Compound & Symmetry & Case & Method & Thermopower at 600 K for electron doping of 10²¹ cm⁻³ within the constant scattering time approximation [μV K⁻¹] & Inertial (conductivity) effective mass at 10²¹ electrons/cm³ and 600 K [m₀] & Fermi surface complexity factor at an electron concentration of 10²¹ cm⁻³ and 600 K & n-type PF_max (600 K, τ = 10 fs) [μW/(cm K²)] & Best-axis power factor S²σ at optimal electron doping at 600 K for a relaxation time of 10 fs [μW/(cm K²)] & n-type power factor anisotropy at 600 K (best-axis peak over worst-axis value at the same doping) \\
\hline
delafossite CuAlO2 & R-3m & temperature: 600, bands: hse06, doping: 21 & Boltzmann transport at a constant relaxation time (r2SCAN's bands fitted to HSE06's, with spin-orbit coupling) & -110 & 0.85 & 3.6 & 39.6 & 40.3 & 1.6 \\